First-principles data

formula  space group  theory  lightness (L*)  redness (a*)  color parameter b*  chroma C*
Zr5SnSi2  I4/mcm  DFT (r2SCAN)  74  0.00  3  3
Hf3Pt4Si4  Immm, no. 71  DFT (r2SCAN)  74  1  1  2
Pd2Au3Ga2  C2/m  DFT (r2SCAN)  78  4  5  7
LaNiAsO  P4/nmm  DFT (r2SCAN)  62  1  0.00  1
LaNi2Ir  R-3m, no. 166  DFT (r2SCAN)  80  2  3  3
CaPtCd  Pnma, no. 62  DFT (r2SCAN)  78  2  2  2
Y4ScAl2  R-3m, no. 166  DFT (r2SCAN)  74  4  3  5
Pd5Te  C2/m  DFT (r2SCAN)  80  1  6  6